[HISS] BiYMn2O6 (R3, rhombohedral): largest spin moment on one atom = 4.330 μB
[PET-MAD-S 1.6 (machine-learned potential)] GaScO3 (R3c): volume = 10.6 Å³/atom